First-principles data

Ba3Ni3As4 (C2/c) was studied in r²SCAN, where its density equals 5.98 g/cm^3, its E<sub>hull</sub> (compound itself excluded from the hull) equals 25 meV/atom, its cohesive energy equals 4.04 eV atom⁻¹ and its density of states at the Fermi energy equals 0.42 per eV per atom.